Simulation summary

compound & space group & system & functional & result \\
\hline
BiFeF4 & P4/nnc & - & DFT-r2SCAN & net magnetization 0.0 μB per atom \\
TaAl$_2$NaN$_4$ & P-3m1, trigonal & - & r²SCAN+rVV10 & shear modulus of elasticity 110 GPa; Young's modulus (Y) 270 GPa \\
Ga$_8$Hg$_{14}$CuAg$_8$GdS$_{32}$ & P1, triclinic & - & DFT-r2SCAN & formation energy -0.5 eV per atom \\
Rh$_2$Ni$_3$O$_6$(131) & C2/m, monoclinic & - & the study of adsorption in HSE06 (starting from r²SCAN's structures) & HSE06 adsorption energy of H$_2$O -0.82 eV; HSE06 adsorption energy of NH$_3$ -1.35 eV; HSE06-calculated ΔΔE_ads(H$_2$O − NH$_3$) 0.53 eV \\
Fe$_3$Mn$_2$As$_4$ & P4$_2$/m, tetragonal & - & DFT-r2SCAN & largest atom-resolved magnetic moment 3.18 Bohr magnetons; μ$_{0M}$ 0.00 T; unsigned degree of spin polarisation at E$_F$ 0.00 %; energetic preference for ferromagnetism over the lowest-lying alternative ordering -42 meV per magnetic atom \\
Bi17Se4 & R-3m & (0001) surface & r²SCAN+D4 & surface formation energy 0.2 J m-2 \\
PtFe$_2$ & Cmmm, orthorhombic & - & DFT-r2SCAN & largest atom-resolved magnetic moment 3.17 Bohr magnetons; μ$_{0M}$ 1.86 T; unsigned degree of spin polarisation at E$_F$ 57 %; energetic preference for ferromagnetism over the lowest-lying alternative ordering 98 meV per magnetic atom \\
TcSrO$_3$ & Pnma, orthorhombic & - & DFT-HSE06 & calculated E$_g$ 2.7 eV \\